First-principles data

## Al substituting for Si at the coincidence interface of tetragonal MoSi<sub>2</sub>(110) with Si-terminated 3C-SiC(111), one solute atom per 0.71 nm², matched at 4:9 surface cells, rotated by 0.1°, SiC strained by -2% and -2.3%
r2SCAN meta-GGA results
remark: not checked against measurements; an idealized interface, with no sites tried inside the SiC
segregation energy from a substitutional site in bulk MoSi2 (negative if bound) (most stable site): -0.02 eV

## Cu substituting for Si at the coincidence interface of tetragonal MoSi<sub>2</sub>(110) with Ti(0001), one solute atom per 0.71 nm², matched at 4:9 surface cells, rotated by 0.1°, Ti strained by 2.8% and 2.5%
GGA-PBEsol results
remark: not checked against measurements; an idealized interface, with no sites tried inside the Ti; a lower structure may exist; a lower, rearranged form isn't counted
segregation energy from a substitutional site in bulk MoSi2 (negative if bound) (most stable site): 0.06 eV

## Cl-for-Si substitution at the coincidence interface of N-terminated wurtzite AlN(000-1) on tetragonal MoSi<sub>2</sub>(110), one solute atom per 0.71 nm², matched at 4:9 surface cells, rotated by 0.1°, AlN strained by -2.8% and -3.1%
r2SCAN meta-GGA results
remark: not checked against measurements; an idealized interface, with no sites tried inside the AlN
segregation energy from a substitutional site in bulk MoSi2 (negative if bound) (most stable site): -2.91 eV

## Si-site B at the commensurate MoSi<sub>2</sub>(110)/TaN(0001) heterointerface, with tetragonal MoSi<sub>2</sub> and N-terminated TaN of WC type, substituting on the most compressed Si site, one solute atom per 0.71 nm², matched at 4:9 surface cells, rotated by 0.1°, TaN strained by 2.8% and 2.5%
r2SCAN meta-GGA results
remark: not checked against measurements; an idealized interface, with no sites tried inside the TaN; the solute relaxes over 1 Å off that site
segregation energy from a substitutional site in bulk MoSi2 (negative if bound): -0.39 eV